Compound & Space group & Case & Theory & Reaction energy for hydrolysis to NH3 [eV per H₂O] \\
\hline
Ac3NS3 & R3c & anion: N & r2SCAN & -2.44 \\